Computed values

| Formula | Symmetry | Theory | R at λ = 450 nm [%] | R at λ = 550 nm [%] | R at λ = 633 nm [%] | R at λ = 650 nm [%] |
|---|---|---|---|---|---|---|
| Ga3Ni2La2 | C2/m | r2SCAN | 50 | 56 | 55 | 55 |
| Ca5Bi3O12 | P-62m | r2SCAN | 18 | 13 | 11 | 10 |
| Hf5IrZn4 | P4/mmm | r2SCAN | 53 | 57 | 57 | 57 |
| CuPtCoTi | Pmmm | r2SCAN | 63 | 66 | 65 | 65 |
| Nb2ZrSb | Cmcm | r2SCAN | 53 | 51 | 53 | 54 |
| BaMg4Zn4 | P42/nmc | r2SCAN | 71 | 66 | 66 | 67 |
| SnPd6Sb2 | P-62m | r2SCAN | 45 | 55 | 59 | 59 |
| Au3Pd4Fe | P4/mmm | r2SCAN | 54 | 59 | 65 | 66 |
| Al2Pt3Ba | P6/mmm | r2SCAN | 55 | 66 | 69 | 70 |
| Zr2HfMgN | P4/mmm | r2SCAN | 50 | 47 | 51 | 52 |
| AlB2-type magnesium diboride | - | r2SCAN | 37 | 52 | 69 | 72 |
| In | P4132 | r2SCAN | 90 | 89 | 89 | 89 |
| Ga2AuMg2 | C2/m | r2SCAN | 68 | 66 | 64 | 64 |
| NiLaSi | P213 | r2SCAN | 43 | 56 | 60 | 60 |
| Sr3Ge2Si2 | Immm | r2SCAN | 38 | 28 | 26 | 26 |
| Zn3MgCa2Si4 | P-4m2 | r2SCAN | 54 | 47 | 46 | 45 |